{"compound": "regular Si-Si bond site in the near-interface region of Si(001) with a nitrided SiO2 dielectric", "system": "1.2 Å into the Si from interface 1, total charge 0, reaction: Si-Si + NH3 → Si-NH2 + H-Si", "method": "r2SCAN + transition-state theory with a kT/h prefactor", "remark": "one path at one site in one model; not checked against measurements", "log10 of the zero-point-corrected forward rate per second (at 125 °C)": -11.1, "log10 of the zero-point-corrected forward rate per second (at 400 °C)": -1.1, "log10 of the zero-point-corrected reverse rate per second (at 125 °C)": -4.1, "log10 of the zero-point-corrected reverse rate per second (at 400 °C)": 3.1}
{"compound": "monoclinic (P21/c) HfO2 with Bi on 12.5% of the cation sites and compensating vacancies on 3.12% of the O sites", "system": "stress-free, one quasi-random Hf28Bi4O62 cell", "method": "HSE06 on r2SCAN+rVV10 geometries", "remark": "not checked against measurements", "theoretical band gap (counting any defect levels) [eV]": 3.63}
{"compound": "amorphous InGaZnO4 of low density (4.75 g/cm³)", "system": "O atom (bonded to 2 In and 1 Zn; 1.74 Å from the defect) at interstitial H (charge +1; as a hydroxyl; nearest metals Zn at 2.5 Å, In at 2.6 Å, Zn at 2.6 Å, In at 2.8 Å and In at 3.0 Å)", "method": "DFT (r2SCAN)", "remark": "not checked against measurements; a learned potential made the glass; without the cell's charged background, about 0.2 eV higher per unit of positive charge; with the core hole its sign may differ", "initial-state O 1s binding-energy shift (relative to its element's mean in the defect-free film) [eV]": 0.15, "initial-state O 1s binding-energy shift (relative to the same atom without the defect) [eV]": 0.49}
{"compound": "a free-standing (100) film of 6 cation layers cut from polar orthorhombic (Pca21) Hf0.5Zr0.5O2", "system": "polar axis c, Hf and Zr in alternate planes, with 2 × (O replaced by NH) on each face per 26 Å² cell", "method": "HSE06 on r2SCAN+rVV10 geometries", "remark": "not checked against measurements", "surface energy (mean of both faces, relative to the crystal and free NH3 and H2O at 0 K) [J/m2]": 2.73, "energy relative to the bulk monoclinic (P21/c) phase and free NH3 and H2O at 0 K [meV per cation]": 791.1, "energy of the crystal that it was cut from relative to the bulk monoclinic (P21/c) phase [meV per cation]": 66.5, "energy change from the bare film (per O replaced by NH, taking up NH3 and giving off H2O, negative if favorable) [eV]": 1.021}
{"compound": "amorphous In-Ga-Zn oxide (In:Ga:Zn = 10:1:1)", "system": "O atom (neighbours Ga at 1.88 Å (which has 4 O), In at 2.14 Å (5 O), In at 2.19 Å (6 O), In at 2.28 Å (5 O); 2.76 Å from the defect) at interstitial H (charge -1; as H on metal; nearest metals In at 1.8 Å, In at 2.1 Å, In at 2.9 Å, In at 2.9 Å and In at 3.2 Å)", "method": "DFT (r2SCAN)", "remark": "such values missed their lab check; a learned potential made the glass; usually not the lowest form at this charge", "quadrupole coupling C_Q of ¹⁷O [MHz]": 2.59, "field-gradient asymmetry η": 0.84}
{"compound": "GaN (wurtzite), Mg content 33.3% and Ta content 16.7% of cation sites", "system": "stress-free, one quasi-random Ga24Mg16Ta8N48 cell, single domain", "method": "DFT (r2SCAN)", "remark": "not checked against measurements", "elastic constant C11 [GPa]": 258, "elastic constant C12 [GPa]": 115, "elastic constant C13 [GPa]": 96, "elastic constant C33 [GPa]": 202, "elastic constant C44 [GPa]": 75}
{"compound": "reaction 13/6 MoSi2(s) + Mo((CH3)3CN)2(N(CH3)2)2(g) → Si3N4(s) + 19/6 MoC(s) + 4/3 SiC(s) + 15/2 CH4(g)", "method": "r2SCAN+rVV10//rev-vdW-DF2", "remark": "this method missed its lab check, putting depositions too far uphill", "electronic reaction energy [eV]": -10.97, "reaction free energy with each gas at 1 bar (200 °C) [eV]": -15.16, "reaction free energy with each gas at 1 bar (300 °C) [eV]": -15.88, "reaction free energy with each gas at 1 bar (400 °C) [eV]": -16.59}
{"compound": "OH-terminated amorphous Al2O3 (7.2 OH nm⁻²)", "system": "reaction OH* + nPrCOOH → C4H7O2* + H2O (nPrCOOH = butanoic acid), 1.11 nm² cell", "method": "rev-vdW-DF2//r2SCAN+rVV10", "remark": "r2SCAN+rVV10 missed its lab check on barriers; one patch of a glass that a learned potential made; the slab has a lower form", "activation barrier (from the adsorbed state) [eV]": 0.52, "transition-state energy (relative to the separated reactants) [eV]": -0.88}
{"compound": "gas-phase ligand exchange between MoF6 and BCl3 to form MoClF5 and BCl2F", "method": "PBE0-D3(BJ)//ωB97X-D3(BJ)", "remark": "not checked against measurements", "transition-state enthalpy at 298 K (relative to the separated reactants, singlet path, step 1 of 2) [kJ/mol]": 68.6}
{"compound": "AlN (wurtzite), Mg content 16.7% and Zr content 16.7% of cation sites", "system": "(0001) film at -1% biaxial strain, one quasi-random Al32Mg8Zr8N48 cell, single domain", "method": "DFT (PBEsol)", "remark": "not checked against measurements", "piezoelectric constant e33 [C/m²]": 2.17, "piezoelectric constant e31 [C/m²]": -0.74, "piezoelectric constant e15 [C/m²]": -0.40, "piezoelectric constant e31,f of a clamped film [C/m²]": -1.85}
{"compound": "gas-phase dissociative ionization e⁻ + ZrCl4(NMe3) → ZrCl4⁺ + NMe3 + 2 e⁻", "method": "ωB97M-V//ωB97X-D3(BJ)", "remark": "not checked against measurements", "thermochemical threshold energy at 0 K [eV]": 12.36}
{"compound": "AlB2-type CaGa2", "space_group": "P6/mmm", "system": "r2SCAN structure", "method": "PBEsol + Boltzmann transport with a constant relaxation time", "remark": "the same calculation in r2SCAN missed its lab check on Hall coefficients for a constant mean free path; the lattice has imaginary phonons at 295 K in one or more functionals; a component's sign depends on the scattering that is assumed", "ordinary weak-field Hall coefficient at 295 K (negative if electron-like) (field along a) [×10⁻¹⁰ m³/C]": -1.33, "ordinary weak-field Hall coefficient at 295 K (negative if electron-like) (field along c) [×10⁻¹⁰ m³/C]": 13.8, "ordinary weak-field Hall coefficient at 295 K (negative if electron-like) (averaged over directions) [×10⁻¹⁰ m³/C]": 3.72}
{"compound": "the gas-phase dissociative electron attachment e⁻ + Sr(allyl)2 → Sr(allyl) + allyl⁻", "method": "CCSD(T)//ωB97X-D3(BJ)", "remark": "not checked against measurements", "thermochemical threshold energy at 0 K [eV]": 1.93}
{"compound": "the reaction Al(iPr-amd)I* → AlI* + iPr-amd* on Al/Ni-terminated NiAl(110)", "system": "iPr-amd: N,N'-diisopropylacetamidinate", "method": "harmonic transition-state theory on r2SCAN+rVV10//rev-vdW-DF2", "remark": "the same calculation in rev-vdW-DF2 missed its lab check on barriers; a bond is so stretched that an adsorbate may be little more than its pieces; the saddle has no imaginary mode on a rigid slab; the barrier may be far too high, as the path may not begin at the reactant's lowest pose; DFT didn't follow the whole path", "log10 of the forward rate constant in s⁻¹ (200 °C)": -2.1, "log10 of the forward rate constant in s⁻¹ (300 °C)": 0.2, "log10 of the forward rate constant in s⁻¹ (400 °C)": 1.8}
{"compound": "amorphous HfO2 with an unpassivated surface", "system": "reaction Hf* + 4 CH3OH(g) → Hf vacancy holding 4 H + Hf(OCH3)4(g) at a top Hf atom (originally bonded to 5 O), 1.19 nm² cell", "method": "rev-vdW-DF2//r2SCAN+rVV10", "remark": "r2SCAN+rVV10 missed its lab check on which materials etch; one patch of a glass that a learned potential made", "overall reaction energy per atom removed [eV]": -1.96}
{"compound": "cubic InAs", "space_group": "F-43m", "system": "Ti_In at the (111) intrinsic stacking fault, charge +1, relative to its site in the bulk on the polar fault's lower-energy side", "method": "HSE06 on r2SCAN geometries (VASP)", "remark": "not checked against measurements; uncertain by about 0.005 eV from the potential step across the fault", "site energy (0.4 Å from the fault's middle towards the cation face, in hexagonal stacking) [eV]": -0.049, "site energy (3.1 Å from the fault's middle towards the anion face, in hexagonal stacking) [eV]": -0.029}
{"compound": "reaction SiH2FI(g) + e⁻ → SiHFI⁺(g) + H⁻(g) + e⁻", "method": "r2SCAN-D4//ωB97X-D3(BJ)", "remark": "not checked against measurements", "thermochemical threshold energy at 0 K [eV]": 10.85}
{"compound": "the aqueous cleavage of the Si-O bond of Si(OH)2F-OSiH3 (a cluster model of SiO2) by acid hydrolysis with H3O⁺", "system": "4 further explicit waters, etchant at 1 mol/L, associative path", "method": "PBE0-D3(BJ)/SMD//B3LYP-D4", "remark": "this method missed its lab check; the change with temperature is unreliable; probably too high, as the hydronium must stay beside the bond", "log10 of the Eyring rate per bond in s⁻¹ (80 °C, 1 mol/L of etchant)": 0.8, "log10 of the Eyring rate per bond in s⁻¹ (160 °C, 1 mol/L of etchant)": 0.9}
{"compound": "α-cristobalite SiO2(101) with 4.9 single silanols per nm²", "system": "reaction O-Sn(NMe2)3* → O-Sn(NMe2)(NMeCH2)* + HNMe2 (hydrogen transfer between ligands; following O-H* + Sn(NMe2)4 → O-Sn(NMe2)3* + HNMe2; the grafted Sn is bonded to one O of the surface), 1.63 nm² cell", "method": "rev-vdW-DF2//r2SCAN+rVV10", "remark": "not checked against measurements; a lower path may exist", "activation barrier [eV]": 1.89}
{"compound": "clean GaN(0001)-2×2 with Ga adatoms", "system": "neutral O atom on N's site, 1.05 nm² cell", "method": "RPBE//r2SCAN+rVV10", "remark": "r2SCAN+rVV10 missed its lab check; may include the trapping of the dopant's carrier; the polar slab has an unscreened field", "segregation energy from the sixth atomic layer to the second atomic layer (negative if favourable) [eV]": -1.29, "segregation energy from the sixth atomic layer to the fourth atomic layer (negative if favourable) [eV]": -0.21}
{"compound": "free pair of neutral strontium and iridium atoms", "system": "lowest electronic state found, relative to the separate atoms", "method": "scalar-relativistic Hartree-Fock", "remark": "not checked against measurements", "interaction energy (0.35 Å apart) [eV]": 9916.8, "interaction energy (0.4 Å apart) [eV]": 6829.3, "interaction energy (0.45 Å apart) [eV]": 4805.5, "interaction energy (0.5 Å apart) [eV]": 3403.4, "interaction energy (0.6 Å apart) [eV]": 1808.5, "interaction energy (0.7 Å apart) [eV]": 1043.5}
{"compound": "amorphous Si3N4 with 4.3 NH2 and 4.3 NH per 100 Å² of surface", "system": "reaction [C4H10O3Si]H* + RuO4 → [C4H10O3Si]ORuO2(OH)* at a full inhibitor layer of butyltrihydroxysilane (bound by Si(nBu)(OH)3 + NH2* → SiC4H11O3* + NH3; 3.4 per nm²), 1.16 nm² cell, gas at 10 Pa", "method": "transition-state theory on HSE06-D3(BJ)//r2SCAN+rVV10", "remark": "not checked against measurements; its edge-sharing tetrahedra may be unusually reactive; its electronic state is in doubt; one patch of a glass that a learned potential made; the slab has a lower form; with estimated vibrations", "log10 of the net rate per site in s⁻¹, ignoring competing reactions (150 °C)": -3.7, "log10 of the net rate per site in s⁻¹, ignoring competing reactions (250 °C)": -2.9, "log10 of the net rate per site in s⁻¹, ignoring competing reactions (350 °C)": -2.3}
{"compound": "clean (0001) facet of Ru", "system": "(1-ethyl-1,4-cyclohexadiene)(ethylbenzene)ruthenium adsorbed on a full inhibitor layer of acetic acid (bound by AcOH → C2H3O2* + ½ H2; 7.6 per nm²), less one molecule per cell,, 1.57 nm² cell", "method": "r2SCAN+rVV10", "remark": "not checked against measurements", "molecular adsorption energy (negative if bound) [eV]": -0.60}
{"compound": "the aqueous cleavage of the Si-O bond of SiF3-OSO2OH (a cluster model of SiO2 in sulfuric acid) by F⁻", "system": "3 further explicit waters, etchant at 1 mol/L, associative path", "method": "r2SCAN-D4/SMD//B3LYP-D4", "remark": "this method missed its lab check", "Gibbs energy barrier at 25 °C (largest rise from the reactants or any minimum reached first) [kJ/mol]": 20.2, "log10 of the Eyring rate per bond in s⁻¹ (25 °C, 1 mol/L of etchant)": 9.2}
{"compound": "Zn-doped rutile TiO2 with 1 Zn replacing Ti and 1 O vacancy per 12 formula units", "system": "lowest arrangement found, stress-free, space group Pm, the ideal rutile cell's axes a ≤ b", "method": "PBEsol on r2SCAN+rVV10 geometries", "remark": "not checked against measurements", "mean Born effective charge of O along a [e]": -2.88, "mean Born effective charge of O along b [e]": -2.88, "mean Born effective charge of O along c [e]": -3.43}
{"compound": "the bcc W(110) / 4 atomic planes of bcc Mo(110) / bcc W(110) junction", "system": "listed from the bottom up, strained by up to 0.4%, close-packed rows parallel", "method": "DFT (r2SCAN)", "remark": "an idealized interface", "interlayer spacing (between the lower W and the Mo) [Å]": 2.23, "shortest W-Mo distance (between the lower W and the Mo) [Å]": 2.74}
{"compound": "a-In–Ga–Zn–O with cation ratio In:Ga:Zn = 3:1:2", "system": "O atom (neighbours In at 2.08 Å (which has 6 O), In at 2.08 Å (5 O), In at 2.21 Å (6 O)), defect-free, quenched sample 3, rearranged to a lower form, 1 eV broadening, energy scale calibrated to ZnO's measured peak", "method": "r2SCAN with a full core hole", "remark": "not checked against measurements; a learned potential made the glass", "peak cross-section of the O K-edge absorption (1st of 3 peaks) [Mb]": 0.89, "peak cross-section of the O K-edge absorption (2nd of 3 peaks) [Mb]": 0.75, "peak cross-section of the O K-edge absorption (3rd of 3 peaks) [Mb]": 0.66}
{"compound": "otherwise chlorine-terminated Si(001)-2×1 surface", "system": "reaction AlCl3(g) → AlCl2* + Cl* (dissociative adsorption) at the two atoms of one dimer (bare Si and bare Si), 2.36 nm² cell", "method": "HSE06-D3(BJ)//r2SCAN+rVV10 with a ωB97M-V cluster correction", "remark": "r2SCAN+rVV10 missed its lab check on barriers", "activation barrier (from the adsorbed state) [eV]": 0.10, "transition-state energy (relative to the separated reactants) [eV]": -1.93, "reverse barrier [eV]": 0.10}
{"compound": "gas-phase dissociative ionization e⁻ + Ru(CO)2(PMe3) → Ru(CO)(PMe3) + CO⁺ + 2 e⁻", "method": "ωB97M-V//ωB97X-D3(BJ)", "remark": "not checked against measurements; a ground state's spin is unsure", "thermochemical threshold energy at 0 K [eV]": 16.00}
{"compound": "Si2N2O", "space_group": "Cmc21", "system": "Zn on Si's site, net spin 2 μB at charge 0 and 1 μB at charge -1, in a metastable form at charge -1", "method": "DD-r2SCAN", "transition level above valence band (0/-1) [eV]": 2.16, "transition level below conduction band (0/-1) [eV]": 5.89}
{"compound": "carbon at the [1-10] tilt Σ3 (111) symmetric coincidence-site-lattice grain boundary in BCC W", "system": "one solute atom per 0.70 nm²", "method": "DFT (r2SCAN)", "remark": "only its sign was checked against measurements", "Rice-Wang change in the work of separation per solute atom (negative if embrittling) (solute at its most stable site on either fracture surface) [eV]": 1.10, "change in the work of separation per area (solute at its most stable site on either fracture surface) [J/m²]": 0.25}
{"compound": "Si3N4 on polar Al0.25Ga0.75N surfaces", "system": "Si atom (bonded to 4 N at 1.70 to 1.80 Å; 1.8 Å from the defect's centre; 2.6 Å into the amorphous Si3N4 from the interface at the metal face (0001) of Al0.25Ga0.75N) at an N dangling bond (backed by two Si) (charge -1; 3.2 Å into the amorphous Si3N4 from the interface at the metal face (0001) of Al0.25Ga0.75N) in a stack", "method": "HSE06 ΔSCF", "remark": "atoms' shifts narrowly missed their lab check; one small model of the interface; the defect has rebonded away from its first site; the frozen core made Si's shifts 12% too large in test molecules", "core-level Si 2p binding-energy shift (relative to the same atom without the defect) [eV]": -0.86}